DFT results

When a substitutional Sn impurity at the Sb site in Sr2CdAsSb in Cmc2_1 (1/6 substitution) is calculated with PBEsol (remark: doubtful), the substitutional energy is 1.17 eV. We ran r2SCAN on a neutral interstitial C atom in CoNi7 intermetallic in P-6m2 (24-site supercell, μ_Ni at the Ni-rich limit) and found that its formation energy is 1.00 eV.